Computed values

Crystal  Space group  Theory  Cell volume per atom [Å³/atom]
In₂P₃N₇  P4̄2₁m  DFT (r2SCAN)  11